Q: What does DFT (LDA) give for NiSbTe4 (P2/m) (-1.6% strain applied along the [100] axis)?
A: The DOS near E_F (about ±0.2 eV) is 0.595 states/eV per atom.